Computed values

HSE06 on r²SCAN geometries gives a Zn atom (bonded to 4 O; 3.66 Å from the defect) at interstitial H (charge -1; as H on metal; nearest metals Zn at 1.7 Å, In at 2.0 Å, Ga at 2.4 Å, Zn at 3.0 Å and Ga at 3.1 Å) in amorphous InGaZnO4 (cooled at 3 K/ps) (remark: such values missed their lab check; a learned potential made the glass; usually not the lowest form at this charge) a ⁶⁷Zn quadrupolar coupling constant C_Q of 27.5 MHz.